monoclinic HfO2 in P21/c, Zr on Hf's site next to interstitial Cu, charge +2, spin 1/2, about C1 symmetry, nucleus: Cu with 4 O at 1.90 to 1.91 Å and 2 Hf at 2.55 Å, part of the defect and with the most spin; hybrid DFT (HSE06); local spin population from Voronoi analysis: 0.638 electrons; net p-electron spin within the atom's projector augmented-wave sphere: -0.006 electrons; d-projected spin magnetization within the atom's PAW sphere: 0.660 electrons
4H-SiC in P63mc, Sc on Si's site next to Si on C's site, 4H polytype, charge 0, spin 1/2, on the quasi-cubic site of C and the quasi-cubic site of Si, about C3v symmetry, nucleus: Si with 4 C at 1.90 Å, 3.22 Å from the atom with the most spin; r2SCAN on HSE06 geometries; local spin population from Voronoi analysis: 0.003 electrons